- CH3NC(CH3)NCH2 adsorbed on Al/Ru-terminated RuAl(110): rev-vdW-DF2 d<sub>min</sub>(C–Ru), adsorbate C to surface Ru 2.15 angstrom, d<sub>min</sub>(H–Ru), adsorbate H to surface Ru 1.85 angstrom, d<sub>min</sub>(N–Al), adsorbate N to surface Al 1.94 angstrom, d<sub>min</sub>(N–Ru), adsorbate N to surface Ru 2.15 angstrom, intramolecular C–H bond length of the adsorbed species 1.20 angstrom, max. C-N bond length (adsorbate) 1.47 angstrom
- CH<sub>2</sub>CH<sub>2</sub>OH adsorbate on Ru(0001) precovered with acetylacetonate (acac) at an areal density of 2.5 nm⁻², 1.59 nm² cell, acac: acetylacetonate: rev-vdW-DF2 d<sub>min</sub>(C–Ru), adsorbate C to surface Ru 2.15 angstrom, d<sub>min</sub>(O–Ru), adsorbate O to surface Ru 2.18 angstrom, max. C-H bond length (adsorbate) 1.11 angstrom, r(C–C) within the adsorbate 1.51 angstrom, intramolecular C–O bond length of the adsorbed species 1.45 angstrom, intramolecular O–H bond length of the adsorbed species 1.02 angstrom